When a Zn atom (neighbours O at 1.96, 1.99 and 2.04 Å; nearest metal Zn at 2.79 Å; 5.29 Å from the defect) with the most spin in its sphere at an O vacancy holding one H (charge 0; as H on metal; the missing O was bonded to 4 Zn; nearest metals Zn at 1.9 Å, Zn at 2.1 Å, Zn at 2.1 Å, Zn at 2.7 Å and Zn at 3.3 Å) in amorphous indium zinc oxide with an atomic In:Zn ratio of 1:3 is calculated with LAK on r2SCAN geometries (remark: a learned potential made the glass; the structure isn't a minimum in HSE06; it may ionize in a larger cell; this form is never the stable one in HSE06), the net s spin on the atom (in its PAW sphere) is 0.097 electrons, the net p spin on the atom (in its PAW sphere) is 0.068 electrons and the net d spin on the atom (in its PAW sphere) is -0.010 electrons.
We ran DFT (r2SCAN) on a Zn atom (neighbours O at 1.92, 1.95 and 2.04 Å; nearest metal Zn at 2.66 Å; 1.81 Å from the defect) with the most spin in its sphere at an O vacancy holding one H (charge 0; as H on metal; the missing O was bonded to 4 Zn; nearest metals Zn at 1.5 Å, Zn at 1.6 Å, Zn at 1.8 Å, Zn at 2.4 Å and Zn at 3.5 Å) in amorphous gallium zinc oxide with an atomic Ga:Zn ratio of 1:2 (remark: a learned potential made the glass; this form is never the stable one in HSE06) and found that its net s spin on the atom (in its PAW sphere) is 0.081 electrons, its net p spin on the atom (in its PAW sphere) is 0.074 electrons and its net d spin on the atom (in its PAW sphere) is 0.000 electrons.
We ran HSE06 on r2SCAN geometries on an H atom (neighbours Zn at 1.68 Å (which has 3 O), Zn at 1.70 Å (3 O); nearest O at 2.69 and 2.73 Å) at an O vacancy holding one H (charge 0; as H on metal; the missing O was bonded to 1 In, 1 Ga and 2 Zn; nearest metals Zn at 1.8 Å, Ga at 1.9 Å, Zn at 2.1 Å, In at 2.6 Å and Zn at 3.3 Å) in a-In–Ga–Zn–O with cation ratio In:Ga:Zn = 4:2:3 (remark: a learned potential made the glass; it may ionize in a larger cell; this form is never the stable one in HSE06) and found that its net s spin on the atom (in its PAW sphere) is 0.023 electrons.
When an In atom (neighbours O at 2.06, 2.16, 2.21, 2.29, 2.35, 2.40 and 2.48 Å; nearest metal Zn at 2.88 Å; 4.09 Å from the defect) at an O vacancy holding one H (charge 0; as H on metal; the missing O was bonded to 4 In; nearest metals In at 2.1 Å, In at 2.1 Å, In at 2.1 Å, In at 2.6 Å and In at 2.9 Å) in a-In–Ga–Zn–O with cation ratio In:Ga:Zn = 3:2:1 is calculated with DFT (r2SCAN) (remark: a learned potential made the glass; it may ionize in a larger cell; this form is never the stable one in HSE06), the net s spin on the atom (in its PAW sphere) is 0.005 electrons, the net p spin on the atom (in its PAW sphere) is 0.002 electrons and the net d spin on the atom (in its PAW sphere) is 0.001 electrons.
When an H atom (neighbours In at 1.76 Å (which has 3 O), Zn at 2.09 Å (4 O); nearest O at 2.40 and 2.58 Å) at an O vacancy with one H 2.7 Å away (charge 0; as H on metal; the missing O was bonded to 2 In and 1 Zn; the metals nearest to the vacant site are In at 1.7 Å, Zn at 2.1 Å, In at 2.2 Å, In at 3.1 Å and Zn at 3.7 Å) in amorphous indium zinc oxide with an atomic In:Zn ratio of 1:1 is calculated with LAK on r2SCAN geometries (remark: a learned potential made the glass; this form is never the stable one in HSE06), the net s spin on the atom (in its PAW sphere) is 0.058 electrons.
When a Ga atom (neighbours O at 1.82, 1.83, 1.86 and 1.87 Å; nearest metal Ga at 3.16 Å; 3.92 Å from the defect) at an O vacancy holding one H (charge 0; as H on metal; the missing O was bonded to 3 In and 1 Ga; nearest metals Ga at 1.7 Å, In at 2.2 Å, In at 2.7 Å, In at 2.8 Å and Ga at 3.5 Å) in amorphous indium gallium oxide with an atomic In:Ga ratio of 1:1 is calculated with HSE06 on r2SCAN geometries (remark: a learned potential made the glass; this form is never the stable one in HSE06), the net s spin on the atom (in its PAW sphere) is 0.005 electrons, the net p spin on the atom (in its PAW sphere) is 0.006 electrons and the net d spin on the atom (in its PAW sphere) is 0.001 electrons.
When a Ga atom (neighbours O at 1.78, 1.84 and 1.90 Å; nearest metal Zn at 2.68 Å; 1.56 Å from the defect) with the most spin in its sphere at an O vacancy (charge +1; the missing O was bonded to 2 Ga and 1 Zn; nearest metals Ga at 1.6 Å, Ga at 2.0 Å, Zn at 2.4 Å, Zn at 3.1 Å and Zn at 3.2 Å) in amorphous gallium zinc oxide with an atomic Ga:Zn ratio of 1:1 is calculated with HSE06 on r2SCAN geometries (remark: a learned potential made the glass; this form is never the stable one in HSE06), the net s spin on the atom (in its PAW sphere) is 0.095 electrons, the net p spin on the atom (in its PAW sphere) is 0.122 electrons and the net d spin on the atom (in its PAW sphere) is 0.012 electrons.
When an In atom (neighbours O at 2.02, 2.03, 2.03 and 2.14 Å; nearest metal In at 3.35 Å; 3.93 Å from the defect) at an O vacancy holding one H (charge 0; as H on metal; the missing O was bonded to 3 In; nearest metals Ga at 2.0 Å, In at 2.3 Å, In at 2.3 Å, In at 2.6 Å and In at 3.7 Å) in a-In–Ga–Zn–O with cation ratio In:Ga:Zn = 4:1:1 is calculated with HSE06 on r2SCAN geometries (remark: a learned potential made the glass; the structure isn't a minimum in HSE06; it may ionize in a larger cell; this form is never the stable one in HSE06), the net s spin on the atom (in its PAW sphere) is 0.003 electrons, the net p spin on the atom (in its PAW sphere) is 0.004 electrons and the net d spin on the atom (in its PAW sphere) is 0.001 electrons.
When an O atom (neighbours Ga at 1.82 Å (which has 3 O), In at 2.19 Å (6 O), In at 2.24 Å (6 O), In at 2.56 Å (6 O); 2.87 Å from the defect) at an O vacancy (charge +1; the missing O was bonded to 2 In and 1 Ga; nearest metals Ga at 1.7 Å, In at 2.3 Å, In at 2.4 Å, In at 3.1 Å and Ga at 3.5 Å) in amorphous indium gallium oxide with an atomic In:Ga ratio of 3:1 is calculated with HSE06 on r2SCAN geometries (remark: a learned potential made the glass; this form is never the stable one in HSE06), the net s spin on the atom (in its PAW sphere) is 0.004 electrons and the net p spin on the atom (in its PAW sphere) is 0.062 electrons.
When an In atom (neighbours O at 2.06, 2.11, 2.20, 2.28 and 2.60 Å; nearest metal In at 3.23 Å; 2.1 Å from the defect) at an O vacancy holding one H (charge 0; as H on metal; the missing O was bonded to 2 In and 2 Zn; nearest metals Zn at 2.0 Å, In at 2.1 Å, In at 2.1 Å, Zn at 3.2 Å and Zn at 3.5 Å) in amorphous In-Ga-Zn oxide (In:Ga:Zn = 5:1:3) is calculated with LAK on r2SCAN geometries (remark: a learned potential made the glass; it may ionize in a larger cell; this form is never the stable one in HSE06), the net s spin on the atom (in its PAW sphere) is 0.037 electrons, the net p spin on the atom (in its PAW sphere) is 0.027 electrons and the net d spin on the atom (in its PAW sphere) is 0.007 electrons.
When a Zn atom (neighbours O at 1.95, 1.97 and 1.98 Å; H at 1.68 Å; nearest metal Zn at 2.96 Å; 1.68 Å from the defect) at an O vacancy holding one H (charge 0; as H on metal; the missing O was bonded to 4 Zn; nearest metals Zn at 2.0 Å, Zn at 2.0 Å, Zn at 2.1 Å, Zn at 2.3 Å and Zn at 3.5 Å) in amorphous gallium zinc oxide with an atomic Ga:Zn ratio of 1:5 is calculated with DFT (r2SCAN) (remark: a learned potential made the glass; it may ionize in a larger cell; this form is never the stable one in HSE06), the net s spin on the atom (in its PAW sphere) is 0.006 electrons, the net p spin on the atom (in its PAW sphere) is 0.008 electrons and the net d spin on the atom (in its PAW sphere) is 0.003 electrons.
When an O atom (neighbours Zn at 1.90 Å (which has 2 O), In at 2.07 Å (5 O), In at 2.13 Å (5 O); 3.03 Å from the defect) at an O vacancy holding one H (charge 0; as H on metal; the missing O was bonded to 1 Ga and 3 Zn; nearest metals Zn at 1.5 Å, Zn at 1.9 Å, Zn at 2.3 Å, Ga at 2.5 Å and In at 3.6 Å) in a-In–Ga–Zn–O with cation ratio In:Ga:Zn = 1:3:6 is calculated with LAK on r2SCAN geometries (remark: a learned potential made the glass; it may ionize in a larger cell; this form is never the stable one in HSE06), the net s spin on the atom (in its PAW sphere) is 0.006 electrons and the net p spin on the atom (in its PAW sphere) is 0.042 electrons.